Computed values

r2SCAN+rVV10 with the RPA's correction predicts that the neutral v(Bi) defect in monoclinic NaBiS2 (sodium bismuth sulfide) (space group C2/m) has a Bi vacancy formation energy with RPA correction of 3.47 eV.